According to PET-MAD-S 1.6 (machine-learned potential), ψ-Au3In2 has a formation energy of -0.20 eV per atom.